{"compound": "Ge3Sn", "space_group": "P-3m1", "system": "(10-10) surface, 10.8 Å film, hydrogen-capped", "method": "DFT-PBEsol", "electron affinity χ [eV]": 4.01}
{"compound": "CsCNS", "space_group": "Pnma, no. 62", "system": "(100) surface, 8.2-Å-thick slab", "method": "DFT-PBEsol", "electron affinity χ [eV]": 1.36}
{"compound": "InGa2Al3As6", "space_group": "Cm", "system": "(010) surface, 12.2 Å film", "method": "DFT-PBEsol", "electron affinity χ [eV]": 4.30}
{"compound": "rutile TiO2", "space_group": "P42/mnm", "system": "(110) surface, 9.7 Å film", "experiment": "TiO2 (rutile, P42/mnm): electron affinity 4 eV (single crystal, derived from Au barrier height, assuming effective mass 9 m0, Au Schottky barrier)", "method": "DFT-PBE", "electron affinity χ [eV]": 5.87}
{"compound": "SiSSe", "system": "sheet", "method": "DFT (LDA)", "remark": "doubtful", "electron affinity χ [eV]": 5.52}
{"compound": "indium monophosphide", "system": "(110) film, about 13 Å thick, with nitrogen in place of the outermost phosphorus", "method": "DFT-PBE", "electron affinity χ [eV]": 4.60}
{"compound": "lithium aluminum disulfide", "space_group": "P3m1, no. 156", "system": "(11-20) surface, 11.3-Å-thick slab", "method": "DFT-PBEsol", "electron affinity χ [eV]": 3.70}
{"compound": "HfZrSe6", "system": "sheet", "method": "DFT-r2SCAN", "remark": "doubtful", "electron affinity χ [eV]": 4.71}